Calculated properties

Within r²SCAN, fluorine substituting for oxygen in amorphous indium gallium zinc oxide (In:Ga:Zn = 2:1:1) (O site originally coordinated by Ga (1.84 Å), Zn (1.86 Å) and In (2.14 Å), EF at the CBM, referenced to ½F2 and ½O2) (remark: a learned potential made the glass; not checked against measurements; one site in one model; includes a lasting rearrangement of the glass) is found to have a formation energy (charge +1) of -1.49 eV. the reaction SiHF3* → SiF3* + H* on Ir(111) was studied in harmonic transition-state theory on rev-vdW-DF2 (remark: this method missed its lab check on barriers; the path may rise further; it probably has a faster way to split; only an estimate, as no saddle converged), where its log10 of the forward rate constant in s⁻¹ (200 °C) equals 12.0, its log10 of the forward rate constant in s⁻¹ (300 °C) equals 12.1, its log10 of the forward rate constant in s⁻¹ (400 °C) equals 12.1, its log10 of the backward rate constant in s⁻¹ (300 °C, per site at unit coverages) equals -0.4 and its log10 of the reaction probability per collision from the gas (300 °C) equals -1.4. The recoil ejection of O from the surface of bare rutile SnO2(110) (one trajectory with 6.169 eV imparted along the outward normal to the topmost atom, O, held to the surface by 2 O-Sn bonds, 1.29 nm² surface cell at 0 K) was studied in r²SCAN molecular dynamics, where its kinetic energy of the O along the normal (at 6.53 fs) equals 4.53 eV, its kinetic energy of the O along the normal (at 14.99 fs) equals 2.34 eV, its kinetic energy of the O along the normal (at 26.75 fs) equals 1.16 eV, its kinetic energy of the O along the normal (at 40.36 fs) equals 0.64 eV and its kinetic energy of the O along the normal (at 61.36 fs) equals 0.42 eV. Within r²SCAN+rVV10, one H2 molecule in amorphous SiCN:H dielectric whose H atomic fraction is 39% (represented by Si36N22C28H54) (most favorable site in one cell, center to nearest glass atom 2.4 Å before insertion, shortest contact after insertion 2.39 Å for H–H, no thermal motion) (remark: the glass is a bond-switching model) is found to have a Bader charge of the molecule of -0.01 e, a bond length in the molecule of 0.749 Å, a largest displacement of an atom of the glass of 0.06 Å and a strain energy of the glass of 0.00 eV. Within HSE06, Cd on Si's site in diamond cubic Si (space group Fd-3m) (in its lowest form at each charge) is found to have a transition level above valence band (-1/-2) of 0.82 eV, a pressure coefficient of the transition level's height above the valence band (-1/-2) of -2 meV/GPa and a pressure coefficient of the transition level's depth below the conduction band (-1/-2) of -16 meV/GPa. Experimentally, Si (Fd-3m) has a defect level above the valence band of 0.55 eV (for Cd, double acceptor, (0/-), substitutional). CHC(C)O on Mo(110) was studied in rev-vdW-DF2, where its shortest bond from adsorbate C to surface Mo equals 2.06 Å, its shortest bond from adsorbate O to surface Mo equals 2.16 Å, its longest C-C bond length within the adsorbate equals 1.49 Å, its C-H bond length within the adsorbate equals 1.10 Å and its C-O bond length within the adsorbate equals 1.40 Å. Within r²SCAN-D4//ωB97X-D3(BJ), the electron-induced heterolytic cleavage CH2FI → CH2I⁺ + F⁻ in the gas phase (remark: not checked against measurements) is found to have a thermochemical threshold energy at 0 K of 9.71 eV. An O atom (bonded to 2 In, 1 Ga and 1 Zn; 3.57 Å from the defect) at an O vacancy holding one H (charge -1; as H on metal; the missing O was bonded to 3 In and 1 Ga; nearest metals Zn at 1.4 Å, In at 1.8 Å, In at 2.3 Å, Ga at 3.0 Å and Ga at 3.5 Å) in amorphous InGaZnO4 of low density (5.53 g/cm³) was studied in LAK on r²SCAN geometries (remark: such values missed their lab check; a learned potential made the glass; metals trap two of the electrons, and in HSE06 such forms are almost never as stable as charge +1; includes a lasting rearrangement of the glass), where its quadrupole coupling C_Q of ¹⁷O equals -1.66 MHz. Within rev-vdW-DF2//r²SCAN+rVV10, the reaction Ru(dmbd)(CO)3 → C9H9O3Ru* + H* (by C-H scission; Ru(dmbd)(CO)3 = tricarbonyl(2,3-dimethylbutadiene)ruthenium) at a full inhibitor layer of acetylacetone (enol) (bound by Hacac → C5H7O2* + ½ H2; 2.5 per nm²), less one molecule per cell, on clean Ru(0001) (in-plane cell area 1.57 nm²) (remark: not checked against measurements; the inhibitors move aside, over an unknown barrier) is found to have a transition-state energy (relative to the separated reactants) of -0.34 eV, an activation barrier (from the adsorbed state) of 0.34 eV, a shift of the transition-state energy by the inhibitor (inhibited less uninhibited surface, each at its best site) of 2.84 eV and a reaction energy (from the separated reactants to the adsorbed products) of -1.08 eV. Within rev-vdW-DF2, an adatom of carbon on the NiSi2(111) surface terminated by silicon atoms (C at 2.0 at./nm², strongest binding site) is found to have a largest displacement of a host atom of 0.47 Å and a strain energy of the host lattice of 1.72 eV. Within HSE06 on r²SCAN geometries, an O atom (bonded to 3 In and 1 Zn; 3.40 Å from the defect) at an O vacancy (charge +2; the missing O was bonded to 1 In, 1 Ga and 2 Zn; nearest metals Zn at 2.3 Å, Zn at 2.3 Å, Ga at 2.9 Å, Ga at 3.2 Å and In at 3.7 Å) in non-crystalline In–Ga–Zn oxide with [In]:[Ga]:[Zn] = 4:2:3 (remark: such values missed their lab check; a learned potential made the glass; includes a lasting rearrangement of the glass; the sign means little, as η is near 1) is found to have a quadrupole coupling C_Q of ¹⁷O of 2.61 MHz. Within r²SCAN with spin–orbit coupling + Boltzmann transport with a constant mean free path, HfPdSi (space group Pnma) (DFT-r2SCAN optimised structure, b0 < a0 < c0) (remark: not checked against measurements; its Fermi surface is small, so slight doping could change this greatly) is found to have a transverse orbital magnetoresistance Δρ/ρ (averaged over three axes, with field times mean free path at 100 T nm) of 7.2 %, a transverse orbital magnetoresistance Δρ/ρ (averaged over three axes, with field times mean free path at 1000 T nm) of 180 %, a longitudinal orbital magnetoresistance Δρ/ρ (averaged over three axes, with field times mean free path at 100 T nm) of 0.90 % and a longitudinal orbital magnetoresistance Δρ/ρ (averaged over three axes, with field times mean free path at 1000 T nm) of 8.7 %. Within ωB97X-D3(BJ), gaseous CCl2I (name: dichloroiodomethyl radical) is found to have a harmonic wavenumber (mode 1 of 6 in ascending order) of 196 cm-1, a harmonic wavenumber (mode 2 of 6 in ascending order) of 209 cm-1, a harmonic wavenumber (mode 3 of 6 in ascending order) of 239 cm-1, a harmonic wavenumber (mode 4 of 6 in ascending order) of 412 cm-1, a harmonic wavenumber (mode 5 of 6 in ascending order) of 877 cm-1 and a harmonic wavenumber (mode 6 of 6 in ascending order) of 937 cm-1. The etch step (*N)2(*NH)Si(OH) + HF(g) + H2O(g) → (*N)2(*NH)SiF + H2O(g) + H2O(g) (HF replacing OH, with H2O as the proton's relay) on β-Si3N4(0001) surface with 6.0 NH2 groups and 6.0 NH groups per nm² (A_cell = 1.50 nm²) was studied in RPBE//r²SCAN+rVV10 (remark: not checked against measurements), where its co-adsorption energy of both molecules before reaction (negative if bound) equals -0.72 eV, its reaction energy (from the separated reactants to the separated products) equals -0.39 eV, its reaction energy (from the separated reactants to the adsorbed products, before desorption) equals -0.61 eV and its desorption energy of both gaseous products equals 0.22 eV. Within r²SCAN+rVV10, (In, W) co-doped rutile TiO2 with 2 In and 1 W on Ti sites in 8 formula units (lowest-energy configuration found, zero stress, space group Imm2) (remark: not checked against measurements) is found to have a share of O in the valence band edge of 0.98, a share of Ti in the conduction band edge of 0.76, a share of W in the conduction band edge of 0.13 and a share of O in the conduction band edge of 0.08. Shear displacement of 1/2[1-11] across the (110) slip plane in CoAl (space group Pm-3m) (biaxially stretched by 2% in the plane) was studied in RPBE on r²SCAN geometries (remark: not checked against measurements; the energy rises all the way to the end), where its unstable stacking fault energy (also relaxed sideways) equals 1235 mJ/m².